First-principles data

## Hf2Ti2Mn3Ir (Pmmm, orthorhombic)
PBEsol results
longest Mn bond length in the first coordination shell: 2.665 angstrom

## CdMnSe2 (Cm, monoclinic), +1.6% equibiaxial strain in (001)
r2SCAN results
longest Mn bond length in the first coordination shell: 2.592 angstrom
out-of-plane strain normal to (001): -1.326 %